According to r²SCAN, an O atom (bonded to 1 In, 1 Ga and 2 Zn; 2.72 Å from the defect) at interstitial H (charge -1; as H on metal; nearest metals Zn at 1.8 Å, In at 2.0 Å, Ga at 2.8 Å, Ga at 3.1 Å and In at 3.2 Å) in InGaZnO<sub>4</sub> with an amorphous structure (remark: such values missed their lab check; a learned potential made the glass; usually not the lowest form at this charge; the sign means little, as η is near 1) has a quadrupole coupling C_Q of ¹⁷O of -2.44 MHz and a field-gradient asymmetry η of 0.93.